cubic C3 Hf4 N1 (space group Pm-3m)
functional: DFT (PBEsol)
density of states within about 0.4 eV of the Fermi energy: 0.189 states/eV per atom